Computed values

r2SCAN with a full core hole gives an O atom (neighbours Zn at 1.88 Å (which has 4 O), Ga at 1.93 Å (5 O), Zn at 1.93 Å (4 O)) in melt-quenched amorphous InGaZnO4 (quench rate 3 K/ps) (sample 3, generated by quenching, no defect introduced, smeared by 1 eV, energy axis anchored to the peak position measured for ZnO) (remark: such values missed their lab check; a learned potential made the glass) an onset of the O K-edge absorption (where the cross-section reaches 0.25 Mb) of 532.00 eV, a centroid of the O K-edge absorption (over 528 to 548 eV) of 539.15 eV, a peak energy of the O K-edge absorption (1st of 4 peaks) of 534.1 eV, a peak energy of the O K-edge absorption (2nd of 4 peaks) of 538.9 eV, a peak energy of the O K-edge absorption (3rd of 4 peaks) of 540.8 eV and a peak energy of the O K-edge absorption (4th of 4 peaks) of 545.5 eV.